Calculated properties

PBEsol ΔSCF on r2SCAN+rVV10 geometries predicts that a surface Ga atom (bonded to 3 O, and to C of the adsorbate; 2.0 Å below the adsorbate-free surface's top heavy atom) beside reacted AlEt3 (split into C4H10Al (on O) and C2H5 (on Ga)) on amorphous InGaZnO4 with 6.9 OH per nm² (coverage 0.86 per nm²) (remark: its lab check passed, but had no case like this; one small patch, and a learned potential made the glass; the surface is metastable, as it has a lower form; other products may be lower) has an E_B(Ga 2p3/2) − E_B(substrate Ga 2p3/2) of -0.08 eV.